Simulation summary

We ran HSEsol on the (100) surface of In2GeSTe2 (space group I4mm) (8.4 Å film) (remark: doubtful: this k-mesh is coarse for a metal) and found that its electron affinity (EA) is 4.35 eV.

When the (100) surface plane of ordered In0.2Ga0.8As0.8Sb0.2 (space group Imm2) (thickness t = 4.1 Å) is calculated with hybrid DFT (HSE06), the electron affinity (EA) is 3.65 eV.

We ran BEEF-vdW on a nanosheet of GeP (space group R3m) (3 layers thick) (remark: doubtful) and found that its electron affinity (EA) is 4.77 eV.

When the (11-20) surface plane of Ba2AuN (space group R-3m) (thickness t = 18.0 Å) is calculated with hybrid DFT (HSE06), the electron affinity (EA) is 1.84 eV.

When a Te_Se center (site 2 of 3) in a sheet of ordered MoS0.5Se1.5 (sublattice concentration 1/18) is calculated with hybrid DFT (HSE06) (remark: doubtful), the electron affinity (EA) is 4.03 eV.

When a nanosheet of PuI3 (space group Cmcm) (1L nanosheet) is calculated with r²SCAN+D3(BJ), the electron affinity (EA) is 5.30 eV.

When a thin film exposing the (100) face of Rb2MgHF3 (approximately 10 Å in thickness, {100}-oriented in the parent tetragonal frame, cesium in place of the outermost rubidium) is calculated with hybrid DFT (HSE06), the electron affinity (EA) is 0.63 eV.

When the (100) surface plane of Pb3CdS4 (space group Imm2) (thickness t = 10.1 Å) is calculated with r²SCAN+rVV10, the electron affinity (EA) is 4.20 eV.

When the (010) surface plane of ordered Cs0.5Rb0.5InO (space group Cm) (thickness t = 3.6 Å) is calculated with DFT (r2SCAN) (remark: doubtful: the cells may differ in a second way, such as a distortion that only some of them made, so their differences needn't come from the stated change), the electron affinity (EA) is 1.17 eV.

When a nanosheet of Sn3Se2S4 (space group P-1) (2 layers thick) is calculated with SCAN, the electron affinity (EA) is 5.22 eV.

When the (010) surface plane of ordered GaP0.5As0.5 (space group P21/m) (thickness t = 13.7 Å) is calculated with r²SCAN+SOC, the electron affinity (EA) is 4.30 eV.

We ran DFT (r2SCAN) on the (100) surface plane of Si2CGe (space group Fmm2) (thickness t = 12.2 Å) and found that its electron affinity (EA) is 4.09 eV.

We ran DFT (r2SCAN) on the (11-20) surface of BeZnTe2 (space group P3m1) (10.3 Å film) and found that its electron affinity (EA) is 3.18 eV.

We ran hybrid DFT (HSE06) on the (100) surface plane of ordered Hg0.8Zn0.2S (space group I-4m2) (thickness t = 4.1 Å) and found that its electron affinity (EA) is 3.76 eV.

When a sheet of Sb2S3 (space group P21/c) (1 layer) is calculated with DFT-LDA, the electron affinity (EA) is 3.68 eV.

When the (100) surface plane of ordered ZnSe0.2Te0.8 (space group I-4m2) (thickness t = 8.5 Å) is calculated with vdW-DF2, the electron affinity (EA) is 4.14 eV.